Simulation summary

monoclinic HfO2 (P21/c) with Ca on 3.12% of its metal sites, 1.56% of its O sites vacant as charge compensation and an extra 1.56% vacant without it, relaxed lattice parameters and positions (zero stress), one Hf31CaO62 SQS, no configurational averaging by LDA (remark: not checked against measurements) → mean static dielectric constant at fixed strain 17.5, mean optical dielectric constant 5.13, lowest principal low-frequency permittivity at constant strain, electronic plus ionic 14.4, intermediate principal value of the clamped static dielectric tensor 18.2, largest eigenvalue of the static dielectric tensor at fixed strain 19.7
ordered Mg0.5Zn0.5O (space group Pmc21, no. 26), silicon-for-magnesium substitution, ordered alloy, chemical potentials referenced to the elemental phases by HSE06 (remark: not checked against measurements) → defect formation energy E^f for a mid-gap Fermi level -1.82 eV, thermodynamically stable charge state at EF = E_VBM + Eg/2 2 e, formation energy E_f of the defect with charge +2 for a Fermi level at the top of the valence band -5.68 eV
a shorted capacitor of polar (Pca21) Hf0.5Zr0.5O2 (001) between Ta-ended TaN(111) electrodes, 8 cation planes thick, ordered alloy, rock-salt TaN strained to fit the film, abrupt single-domain model, polarization counted from cubic fluorite, with 1 O removed for each outermost cation at its top interface, polarized away from the top interface by PBEsol with a finer k-mesh on r²SCAN+rVV10 geometries (remark: not checked against measurements; an electrode reconstructed in the reference capacitor; includes any change in the interface's reconstruction) → ΔE vs. stoichiometric interface (ref. O2, 0 K, no correction) 4.75 eV per O removed
cubic yttria (space group Ia-3, no. 206), pair made of a silicon-for-yttrium substitution and the oxygen self-interstitial, charge +1, C1 symmetry, local vibrational mode: the 3rd highest of 5 by RPBE at r²SCAN's lattice (remark: its lab check passed, but had no case like this) → harmonic vibrational frequency 835 cm-1
clean Pd(111), O atom (bonded to C; O-C 1.14 Å; one of 3 alike) of intact adsorbed Mo(CO)6, surface coverage 0.95 nm⁻² by RPBE ΔSCF on r²SCAN+rVV10 geometries (remark: its lab check passed, but had no case like this; at best metastable, as a reacted form is lower; a charge-transfer final state, so the main line may lie higher) → BE(O 1s) relative to the Fermi edge with single-line experimental calibration 532.33 eV
SiO2 (silicon dioxide), struck Si lattice atom, alpha-quartz lattice, 180-atom simulation box at 0 K, single 35.7 eV recoil event along [-0.06 -0.94 1 0.29] from a site 4-fold coordinated by O, 48° off head-on with a bonded neighbor, O atom 1.1 Å along and 1.2 Å off the launch line by PBEsol on r²SCAN geometries (remark: not checked against measurements) → trajectory maximum of E_pot − E_pot(perfect crystal) 26.99 eV
4H-SiC (space group P63mc), K on Si's site, 4H polytype, quasi-cubic (k) Si site, charge +1, 2 unpaired electrons, no free-carrier scattering, 1e20 defects/cm³, averaged over directions by HSE06 (partly with r²SCAN force constants) + T-matrix and Boltzmann transport (remark: the same calculation in r2SCAN missed its lab check on dopants that give free carriers; the defect's scattering is probably a little low; leaves out scattering by the defect's spin or reorientation; from a small supercell, whose images affect the defect strongly) → LTC at room temperature with the defect modelled solely by changes in interatomic force constants 175 W/m·K
clean Rh(111), ordered monolayer of the alkyne C20H38 (R-C≡CH → RCC* + ½ H2, R = octadecyl) by BEEF-vdW on rev-vdW-DF2 geometries (remark: this kind of calculation missed its lab check) → packing density with the lowest energy per molecule among 4.02, 4.6 and 5.36 5.36 molecules/nm²
a single Mg adatom on Ag(100) by RPBE (remark: the same calculation in r2SCAN+rVV10 missed its lab check on barriers) → Ea for hopping along the fast-diffusion direction 0.347 eV, Ea for exchange with a surface atom 0.320 eV
m-zirconium dioxide, gallium-for-zirconium substitution, charge +2, spin 3/2, about C1 symmetry, nucleus: Zr with 7 O at 2.02 to 2.29 Å, 2.29 Å from the atom with the most spin by r²SCAN on HSE06 geometries (remark: a lower, rearranged state exists; the isotropic part lacks core polarization; in a test radical the isotropic part was over 25% off the all-electron value) → axial hyperfine parameter b of ⁹¹Zr (defined by A∥ = a + 2b) -0.32 MHz
bare, unpassivated (10-10) GaN, surface N atom (bonded to 3 Ga, and to Al of the adsorbate; 0.1 Å above the adsorbate-free surface's top heavy atom) beside intact adsorbed AlMe2(OiPr), surface coverage 1.01 nm⁻² by r²SCAN ΔSCF on r²SCAN+rVV10 geometries (remark: its lab check passed, but had no case like this; at best metastable, as a reacted form is lower) → N 1s BE (vs. E_vac of the adsorbate-free surface, one-point calibration to experiment) 401.91 eV, N 1s core-level shift with respect to the substrate line 0.12 eV, N 1s initial-state shift vs. the substrate line -0.06 eV, final-state term of ΔEB(N 1s) relative to the substrate peak 0.18 eV
AlMo3 (space group Pm-3n, no. 223), cobalt-for-molybdenum substitution by RPBE on r²SCAN geometries (remark: not checked against measurements) → Co impurity formation energy, referenced to bulk Co and bulk Mo 1.00 eV
intermediate in the gas-phase ligand-exchange reaction WHCl5 + BH3 → WH2Cl4 + BH2Cl, S = 0, new bonds formed and old bonds not yet broken by ωB97X-D3(BJ) → relative entropy at 298 K and 1 bar (vs. separated reactants) -165.6 J/(mol K), length of the extra tungsten-boron bond connecting the two reaction partners 2.60 Å, Mayer bond index of the additional W–B bond joining the two reactants 0.27, sum of Hirshfeld charges on the atoms of the first reactant 0.12 e
amorphous AlF3, ligand transfer F* + Hacac → acac* + HF, which hands acac to a top Al atom (originally bonded to 5 F), cell area 1.39 nm² by HSE06-D3(BJ)//r²SCAN+rVV10 (remark: r2SCAN+rVV10 missed its lab check on barriers; a higher saddle may lie on the way; a lower path may exist; one site of one small amorphous model; the barrier may be largely the molecule's release from another site; the product has a lower form) → overall activation energy with desorption included, taken as the largest climb from any state to a later one 2.63 eV
La-substituted wurtzite Zn0.67Mg0.33O (cation-site fraction 4.17%) with compensating cation vacancies (cation-site fraction 2.08%), relaxed lattice parameters and positions (zero stress), one Zn29Mg16La2O48 SQS, no configurational averaging by PBEsol (remark: not checked against measurements) → c-axis longitudinal acoustic velocity with piezoelectric stiffening 6.23 km s⁻¹
amorphous Ga-Zn oxide (Ga:Zn = 1:2), O atom (bonded to 2 Ga and 1 Zn at 1.83 to 2.04 Å), defect-free, quenched sample 4 by r²SCAN with semicore states (remark: such values missed their lab check; a learned potential made the glass; the sign means little, as η is near 1) → ¹⁷O quadrupole coupling C_Q (eQV_zz/h) -4.49 MHz